Calculated properties

AgCsH$_{2}$ in I$\bar{4}$2d
functional: r2SCAN meta-GGA
centroid of the Cs-projected phonon DOS: 59 cm⁻¹
centroid of the Ag-projected phonon DOS: 84 cm⁻¹
centroid of the H-projected phonon DOS: 671 cm⁻¹